DFT results

MEAM (force field) run on B2 NiAl (Pm-3m) (remark: without LO-TO splitting) finished: top optical phonon = 307 cm-1